First-principles data

La2Ni4Cu5 [Fmmm, #69]
functional: DFT-r2SCAN
Ni quadrupolar coupling constant CQ (absolute value): 9.58 MHz
highest Ni NQR frequency: 5.32 MHz

LaYMo2Si2C [Cm, #8]
functional: DFT-r2SCAN
⟨q_Bader⟩(La): 1.46 e
⟨q_Bader⟩(Y): 1.73 e
⟨q_Bader⟩(Mo): 0.30 e
⟨q_Bader⟩(Si): -1.05 e
⟨q_Bader⟩(C): -1.69 e

SrYMg2 [P4/mmm, #123]
functional: DFT-r2SCAN
d ln M/d ln V: -0.12
hydrostatic bulk modulus: 30.1 GPa

C16H32N8O4PtS4 [P-1, #2]
functional: r2SCAN with spin–orbit coupling
bandgap (r2SCAN, SOC included): 2.48 eV

Sc3CoGe2 [Pnma, #62]
functional: DFT-r2SCAN
Ge 4p orbital occupancy per atom: 3.4
Ge 4p-band center vs. EF (occupied states): -2.65 eV

RbAu2F7 [C2/c, #15]
functional: r2SCAN shifted to the HSE06 gap
direct absorption onset at α = 1 μm⁻¹: 4.17 eV
calculated absorption threshold measured from the band-gap energy: 0.23 eV
direct absorption onset at α = 10 μm⁻¹: 4.73 eV
direct absorption coefficient at 589 nm: 0.00 per μm
maximum theoretical PV efficiency for a 0.5-micrometer-thick absorber (direct absorption only): 0.0 %

Ba2CuGa3Sn4 [P-4m2]
functional: DFT-r2SCAN
Ba 5p orbital occupancy per atom: 6.0
Ba 5p-band center vs. EF (occupied states): -14.17 eV
Cu 3d orbital occupancy per atom: 9.8
Cu 3d-band center vs. EF (occupied states): -2.80 eV
Ga 4s orbital occupancy per atom: 1.2
Ga 4s-band center vs. EF (occupied states): -6.65 eV

Ti3Pt3Al2 [P63/mcm]
functional: DFT-r2SCAN
interband ε2 at 0.5 eV: 36
interband ε2 at 0.75 eV: 44
interband ε2 at 1 eV: 44
interband ε2 at 1.25 eV: 46
interband ε2 at 1.5 eV: 36
interband ε2 at 2 eV: 23

Li2CrHfS4 [P2/m]
functional: DFT-r2SCAN
g(EF): 0.29 per eV per atom

NdOCl [P4/nmm]
functional: DFT-r2SCAN
Cl quadrupolar coupling constant CQ (absolute value): 0.705 MHz
highest Cl NQR frequency: 0.352 MHz

Zr3Ni3PdAs4 [Pm]
functional: DFT-r2SCAN
average atomic basin volume of zirconium from Bader analysis: 13.8 Å³
average atomic basin volume of nickel from Bader analysis: 13.2 Å³
average atomic basin volume of palladium from Bader analysis: 19.1 Å³
average atomic basin volume of arsenic from Bader analysis: 21.1 Å³

C20H16Cu2N4O21V8 [P-1, #2]
functional: r2SCAN+rVV10
in-plane hole effective mass: 2.1 m0
DOS effective mass m*_DOS (holes): 2.6 m0
effective density of states for holes at room temperature: 1.1e+20 per cm³
VB1–VB2 splitting in the spin channel of the VBM: 0.12 eV
energy distance to the opposite-spin VBM: 1.40 eV

Cu2ZnTeO6 [C2/c, #15]
functional: DFT-r2SCAN
distance to the convex hull: 42 meV per atom
E_coh: 3.89 eV atom⁻¹
crystallographic density Dx: 5.52 g/cm³
SOC-corrected formation energy: -1.027 eV atom⁻¹

CrSb(SeO3)4 [P21/c, #14]
functional: r2SCAN+U
Se 4p orbital occupancy per atom: 2.1
normalized first moment of the occupied Se 4p projected density of states about the VBM: -5.46 eV
O 2p orbital occupancy per atom: 4.8
normalized first moment of the occupied O 2p projected density of states about the VBM: -3.41 eV

Y2RuPt3Si4 [P-4m2, #115]
functional: DFT-r2SCAN
interband ε2 at 3 eV: 12
interband ε2 at 5 eV: 8.8

Nb2MoRu5B2 [P4/mbm, #127]
functional: DFT-r2SCAN
interband ε2 at 3 eV: 36
interband ε2 at 5 eV: 14

MnN [F-43m, #216]
functional: DFT-r2SCAN
⟨q_Bader⟩(Mn): 1.43 e
⟨q_Bader⟩(N): -1.43 e

Sc6CoGa5 [Cmmm]
functional: DFT-r2SCAN
shortest Sc–Ga distance: 2.80 Å
shortest Sc–Co distance: 2.83 Å

BaMgGa3 [Cmcm, #63]
functional: DFT-r2SCAN
interband ε2 at 0.5 eV: 50
interband ε2 at 0.75 eV: 29
interband ε2 at 1 eV: 21
interband ε2 at 1.25 eV: 21
interband ε2 at 1.5 eV: 19
interband ε2 at 2 eV: 17

Mg2ZnGa [P21/m, #11]
functional: DFT-r2SCAN
V/N: 18.4 Å³/atom

Gd5Tc2O12 [C2/m, #12]
functional: DFT-r2SCAN
conduction-band effective mass: 36.00 m0

TiNb15 [Pm-3m, #221]
functional: DFT-r2SCAN
⟨q_Bader⟩(Ti): 0.90 e
⟨q_Bader⟩(Nb): -0.06 e

CaIr2Sb2 [P4/nmm, #129]
functional: DFT-r2SCAN
remark: metallic, and in good metals electrons carry most of the heat
Pugh ratio (K/G): 4.06
vl: 4.03 km/s
vt: 1.74 km/s
average sound speed v_avg: 1.96 km/s
Debye temperature θD: 211 K
κ_min: 0.54 W m⁻¹ K⁻¹

La2CoGeO6 [R-3, #148]
functional: r2SCAN+U shifted to the HSE06 gap
ordinary refractive index at 589 nm: 2.14
c-axis refractive index at 589 nm: 2.08